Calculated properties

surface of amorphous InGaZnO4, initially clean, with HBr adsorbed at an areal density of 7.7 nm⁻², 1.16 nm² supercell by r2SCAN+rVV10 (remark: a rebuilt layer, which a real surface needn't reach; one patch of a glass that a learned potential made) => mean Bader charge before the modification, lifted surface Zn bonded to 3 Br of the added atoms 1.28 e, average Bader atomic charge after the modification, for lifted surface Zn bonded to 3 of the added Br 1.12 e, mean intact Zn–O back-bond length prior to modification for a raised surface Zn atom that binds 3 added Br 1.822 angstrom, final mean length of the Zn–O back bonds that survive modification, for surface Zn lifted and bonded to 3 added Br 1.909 angstrom
O at the asymmetric 33.6° grain boundary (-2 -13 5)/(-3 -3 2) (Σ33) in bcc Mo, lowest-energy decoration found, 1.43 solute atoms per nm² by RPBE (remark: not checked against measurements) => Ē_seg per solute atom from the most stable bulk Mo site, negative if bound -2.49 eV
diamond cubic Si, Zr_i defect, charge +1, spin 3/2, about Td symmetry, nucleus: Si with 4 Si at 2.32 to 2.35 Å, 4.84 Å from the atom with the most spin, mean of 4 alike by PBEsol on HSE06 geometries (remark: the isotropic part lacks core polarization) => isotropic hyperfine constant a(²⁹Si) -6.64 MHz, axial component b of the ²⁹Si hyperfine tensor (A∥ = a + 2b) -0.46 MHz
gaseous MoO2Cl(OEt), name: chloro(ethoxo)dioxomolybdenum by ωB97M-V//ωB97X-D3(BJ) (remark: not checked against measurements; unsure, as CCSD(T) disagrees) => vertical detachment energy (VDE) of the anion 2.85 eV
Al(CH3)2Cl2* on Al/Rh-terminated RhAl(110) by r2SCAN+rVV10//rev-vdW-DF2 (remark: the same calculation in rev-vdW-DF2 missed its lab check) => formation energy referenced to solid Al and gas-phase CH4, HCl and H2 -2.53 eV
bulk InAs (F-43m) in which 1.56% of the indium sites are occupied by tin (impurity density 2.8×10²⁰ cm⁻³), periodically repeated neutral impurity, at the pure host's r2SCAN+rVV10 lattice constants, SOC not included by r²SCAN (remark: not checked against measurements; the sampled k-points may miss some valleys) => height of the Fermi level above the conduction band bottom in the undoped crystal with the same free-electron density and a uniform neutralising background 1.201 eV
AgCl(100), reaction Ag* + Cl* + CF3COOH(g) → Ag(CF3COO)* + HCl(g) at a top Ag atom (originally bonded to 4 Cl), 1.81 nm² cell by r2SCAN+rVV10 (remark: not checked against measurements; the whole slab distorted, so it may not be the real surface) => ΔE_rxn for the ligand-uptake step 0.45 eV
yttrium ad-atom on a single freestanding sheet of 2H-phase WS2 by HSE06 (remark: the same atoms are lower as another defect; such sites, shapes and spins missed their lab check) => μ_spin, net, at charge -1 0.0 Bohr magnetons, nearest-neighbour Y–S distance in charge state -1 2.41 angstrom, elevation of the yttrium atom above the sheet's outer plane of atoms with charge -1 1.41 angstrom, Bader charge on Y (q = -1) 1.61 e
amorphous SiOCN with 11 at.% H (Si40O40N18C10H14 model), reaction Si-N + H2 → Si-H + H-N of one molecule with one Si-N bond, at one 1.73 Å bond picked as typical, with the attacked Si bonded to 2 O, 1 N and 1 C, and the leaving N to 3 Si at angles of 116° and 118° to the bond, with the molecule beside it, before it reacts by r2SCAN+rVV10 (remark: the glass is a bond-switching model) => leaving-group distance d(Si–N_lg) at the attacked Si 1.73 angstrom, Si–H distance (attacked atom to the molecule's attacking atom) 5.38 angstrom, internuclear distance r between the attacking and transferred H atoms of the molecule 0.75 angstrom, distance d(N–H) between the leaving and transferred atoms 4.91 angstrom
rock salt GaN with Dy on 25% of the cation sites, stress-free, one quasi-random Ga36Dy12N48 cell by r2SCAN+rVV10 (remark: not checked against measurements) => a lattice parameter 4.489 angstrom
the reaction CH2CHCH* → CHCHCH* + H* on Al-terminated RuAl(100) by rev-vdW-DF2 (remark: this method missed its lab check) => transition-state energy relative to the adsorbed reactant 1.37 eV
gaseous Ni(NMe2), name: (dimethylamido)nickel by CCSD(T)//ωB97X-D3(BJ) (remark: not checked against measurements; spin-contaminated; a ground state's spin is unsure) => EA_ad 0.85 eV
the bcc W(110) / 7 C atoms per nm² / bcc W(110) junction, listed from the bottom up, close-packed rows parallel by RPBE (remark: the same calculation in r2SCAN missed its lab check; an idealized interface) => minimum work of separation 4.67 J m-2
H interstitial at SiO2/4H-SiC interfaces on the two polar faces, 1.2 Å into the amorphous SiO2 from interface 1, the Si face, (0001), of 4H-SiC against SiO2, bonded to 1 C at charge +2, bonded to 1 Si at charge -1 by HSE06 (remark: one site in one model; this method missed its lab check) => isotropic Si-29 hyperfine coupling constant of the atom with the largest spin density, charge state 0 -517.9 MHz
non-crystalline SiO2 with 4.1 surface OH groups per square nanometer, reaction O-H* + Mo(cht)(CO)3 → O-Mo(CO)3(cht·H)* (Mo(cht)(CO)3 = tricarbonyl(cycloheptatriene)molybdenum) at a full inhibitor layer of bis(dimethylamino)dimethylsilane (bound by SiMe2(NMe2)2 + H* → SiC4H12N* + C2H7N; 2.1 per nm²), less one molecule per cell,, cell footprint 1.45 nm², gas pressure set to 10 Pa by transition-state theory on rev-vdW-DF2//r2SCAN+rVV10 (remark: not checked against measurements; a lower path may exist; one patch of a glass that a learned potential made; the product can fall back, so it assumes a further step that takes 1 s; the reference layer relaxed to a lower form; the slab has a lower form; with estimated vibrations) => log10(r_net / s⁻¹) per site at 150 °C, competing reactions neglected -15.3, log10(r_net / s⁻¹) per site at 250 °C, competing reactions neglected -15.1, log10(r_net / s⁻¹) per site at 350 °C, competing reactions neglected -15.0
trigonal LiNbO3, P_Nb defect by r²SCAN => nearest-neighbour P–O distance, charge state +4 1.52 angstrom, displacement of P from the lattice site in charge state +4 0.67 angstrom, nearest-neighbour P–O distance, charge state +2 1.52 angstrom, displacement of P from the lattice site in charge state +2 0.68 angstrom, nearest-neighbour P–O distance, charge state 0 1.53 angstrom, displacement of P from the lattice site in charge state 0 0.49 angstrom
surface-hydroxylated (0001) α-Al2O3 (areal density of bridging OH = 15.3 nm⁻²), Cl atom (bonded to Ge; accepting 2 H bonds from O; one of 2 alike) of intact adsorbed GeCl2, adsorbed at an areal density of 0.73/nm² by HSE06 ΔSCF on r2SCAN+rVV10 geometries (remark: its lab check passed, but had no case like this) => Cl 2p3/2 core ionization energy (relative to the vacuum level of the surface with no adsorbate, calibrated using one experimental peak) 202.72 eV
the reaction CNH2* → CNH* + H* on Ru(10-11) by harmonic transition-state theory on optB88-vdW//rev-vdW-DF2 (remark: the same calculation in rev-vdW-DF2 missed its lab check on barriers) => base-10 logarithm of the forward reaction rate constant in s⁻¹ at 200 °C 2.5, base-10 logarithm of the forward reaction rate constant in s⁻¹ at 300 °C 4.5, base-10 logarithm of the forward reaction rate constant in s⁻¹ at 400 °C 5.9, log10(k_rev/s⁻¹) at 300 °C, per site at unit coverages 1.9
bare tetragonal W2N(001), of the β-Mo2N type versus amorphous SiO2 with 4.1 OH per nm², initial uptake of RuO4 with no inhibitor, under 10 Pa of precursor by transition-state theory on r2SCAN+rVV10 (no better than guessing on published processes) (remark: this method missed its lab check on sticking probabilities; first steps on ideal surfaces, not a film's selectivity; one patch of a glass that a learned potential made; the limits are for a further step that takes 1 s or no time; the slab has a lower form; this approach missed its lab check on selectivity; uptake on W2N(001) may be too high) => lower bound of log10 of the W2N(001)-to-SiO2 uptake-rate ratio at 150 °C 11.3, lower bound of log10 of the W2N(001)-to-SiO2 uptake-rate ratio at 250 °C 10.0, lower bound of log10 of the W2N(001)-to-SiO2 uptake-rate ratio at 350 °C 9.1, log10 of the W2N(001)/SiO2 uptake rate ratio, upper limit, at 150 °C 23.4, log10 of the W2N(001)/SiO2 uptake rate ratio, upper limit, at 250 °C 22.0, log10 of the W2N(001)/SiO2 uptake rate ratio, upper limit, at 350 °C 21.1
gaseous silicon tetrachloride (SiCl4), Si atom (bonded to 4 Cl), isolated molecule by HSE06 ΔSCF on r2SCAN+rVV10 geometries => Si 2p3/2 CEBE (vs. vacuum, calibrated to one measured line) 110.28 eV, shift in Si 2p3/2 core ionisation energy relative to silicon attached to 4 H in SiH4 gas 3.18 eV
amorphous 1:1:2 indium-gallium-zinc oxide, O atom (bonded to 3 In and 1 Zn; 2.73 Å from the defect) at an O vacancy holding one H (charge -1; as H on metal; the missing O was bonded to 3 In and 1 Zn; nearest metals Zn at 1.9 Å, In at 2.2 Å, In at 2.6 Å, In at 3.1 Å and Zn at 3.7 Å) by r²SCAN (remark: such values missed their lab check; a learned potential made the glass; metals trap two of the electrons, and in HSE06 such forms are almost never as stable as charge +1; includes a lasting rearrangement of the glass) => ¹⁷O C_Q 4.45 MHz, EFG asymmetry parameter η 0.54
amorphous Ga-Zn oxide (Ga:Zn = 1:5), Zn atom (bonded to 4 O at 1.90 to 2.06 Å) (the higher in coupling of 2 such), defect-free, quenched sample 1 by HSE06 on r2SCAN geometries (remark: such values missed their lab check; a learned potential made the glass) => nuclear quadrupole coupling constant C_Q of ⁶⁷Zn 27.7 MHz
Si–Si cleavage step in silicon wet etching by aqueous HF2⁻ with NH4⁺ (cluster model Si(SiH3)(OH)2-SiH3), 1 M pre-complexed etchant, +3 explicit H2O, associative route by ωB97M-V/SMD//B3LYP-D4 (remark: this method missed its lab check) => Gibbs free energy barrier at 25 °C (largest rise from the reactants or any preceding minimum) 53.9 kJ mol⁻¹, log10(k_Eyring/s⁻¹) per bond at 25 °C with 1 mol/L pre-associated etchant 3.4
Si vacancy close to the Si(001)/SiO2 interface in model no. 3, 8.8 Å deep on the Si side of interface 2, 4 Si bonds at the site by r²SCAN (remark: one site in one model; the defect moves or rebonds away from this site; the same calculation in HSE06 missed its lab check) => defect effective U parameter centered on charge state 0 0.53 eV
gaseous PFCl, name: chlorofluorophosphorus by binary-encounter-Bethe (BEB) theory on Hartree-Fock orbitals with an ωB97M-V threshold (remark: not checked against measurements) => electron-impact ionization rate constant (Maxwellian EEDF, T_e = 2 eV) 2e-16 m³/s, electron-impact ionization rate constant (Maxwellian EEDF, T_e = 3 eV) 1.4e-15 m³/s, electron-impact ionization rate constant (Maxwellian EEDF, T_e = 5 eV) 9e-15 m³/s, electron-impact ionization rate constant (Maxwellian EEDF, T_e = 10 eV) 4.6e-14 m³/s
reaction InClI2(g) + e⁻ → InI2⁺(g) + Cl⁻(g) + e⁻ by r2SCAN-D4//ωB97X-D3(BJ) (remark: not checked against measurements) => 0 K thermochemical limit for the reaction 7.47 eV
gas-phase DEA reaction LuBr3 + e⁻ → LuBr2 + Br⁻ by B2GP-PLYP-D3(BJ)//ωB97X-D3(BJ) (remark: not checked against measurements) => 0 K thermochemical limit for the reaction 1.30 eV
H2SO4 + SiF(OH)2(OSiH3) → SiF(OH)2(OS(O)2(OH)) + SiH3(OH) in water, undissociated solutes at 1 mol L⁻¹ in pure water, no explicit solvent molecules by ωB97M-V/C-PCM//B3LYP-D4 (remark: checked against only a few measurements) => ΔG of reaction (25 °C) 29.9 kJ mol⁻¹
P21/c ZrO2 with 18.8% of the cations replaced by Yb, charge-balanced by O vacancies at 4.69% site concentration, relaxed lattice parameters and positions (zero stress), one Zr26Yb6O61 SQS, no configurational averaging by r²SCAN (remark: the monoclinic phase is strongly distorted) => orientationally averaged static dielectric constant, clamped cell 19.9, smallest principal component of the clamped static dielectric tensor 17.7, intermediate principal value of the clamped static dielectric tensor 20.3, largest principal static dielectric constant at fixed strain 21.6
N-for-O substitution at the (110)-plane 180° ferroelectric domain wall in o-phase (Pca2_1) Hf0.5Zr0.5O2, with the tetragonal pattern reversed and the polar layers in register, cations ordered in planes that alternate along c, charge -1, defect at (0.25, 0.75, 0.25) of the non-polar parent's cell, 3-fold O site, one defect per 74 Å² of wall by r2SCAN+rVV10 (remark: not checked against measurements; uncorrected for its images' field, which can attract the wall) => energy of attraction between the defect and the domain wall (negative if they repel) -0.006 eV, magnitude of ΔE between the domains on either side of the wall 0.000 eV
substitutional Si on Ti sites at the (101) twin boundary of C54-TiSi2, one antisite atom per 0.80 nm², with a the shortest axis and c the longest by RPBE (remark: not checked against measurements) => E_seg at the most stable segregation site, relative to a substitutional site in bulk TiSi2 (negative if bound) -0.52 eV
V2GaC [P63/mmc], (10-11) top surface, current in that plane and perpendicular to [-12-10], single crystal with fully diffuse surfaces by r2SCAN + a Boltzmann size-effect model (remark: not checked against measurements; its bulk resistivity comes from a calculation that missed its lab check) => ρ(295 K) of a square wire, w = h = 5 nm 81.9 μΩ-cm, ρ(295 K) of a square wire, w = h = 10 nm 61.5 μΩ-cm, ρ(295 K) of a square wire, w = h = 20 nm 51.0 μΩ-cm